Calculated properties

With optB88-vdW//rev-vdW-DF2, we obtain for Al(N(CH3)2) adsorbed on Al-terminated Ni2Al3(10-11) (remark: the same calculation in rev-vdW-DF2 missed its lab check) a formation energy referenced to solid Al and gas-phase CH$_{4}$, NH$_{3}$ and H$_{2}$ of 0.60 eV.
Calculations on gaseous GeOI2 (name: diiodooxogermanium) with binary-encounter-Bethe (BEB) theory on G0W0 levels//ωB97X-D3(BJ) (remark: not checked against measurements) yield an energy of the electron-impact ionisation cross-section maximum of 62 eV.
Calculations on the reaction Zn-O-H* + LaCp3 → Zn-O-La(C5H5)2* + CpH (next cycle's ligand exchange; following O-H* + ZnMe2 → O-ZnMe* + CH4 and then O-ZnMe* + H2O → O-Zn(OH)* + CH4; the grafted Zn is bonded to one O and one OH of the surface) on α-cristobalite SiO2(101) with 4.9 single silanols per nm² (1.63 nm² cell) with r2SCAN+rVV10 (remark: other bonds change too) yield a post-reaction bond distance R(La-O) of the newly formed bond of 2.54 angstrom.
Calculations on an O atom (neighbours In at 2.02 Å (which has 5 O), In at 2.13 Å (5 O), In at 2.15 Å (5 O); 3.08 Å from the defect) at interstitial H (charge -1; as H on metal; nearest metals Zn at 1.8 Å, In at 1.8 Å, Zn at 3.2 Å, Ga at 3.4 Å and Ga at 3.7 Å) in amorphous indium gallium zinc oxide with an atomic ratio of In:Ga:Zn = 4:1:1 with r2SCAN ΔSCF (remark: not checked against measurements; a learned potential made the glass; usually not the lowest form at this charge; includes a lasting rearrangement of the glass; without the cell's charged background, about 0.2 eV higher per unit of positive charge) yield an E$_{B}$(O 1s) − ⟨E$_{B}$(O 1s, defect-free film)⟩ of -0.58 eV.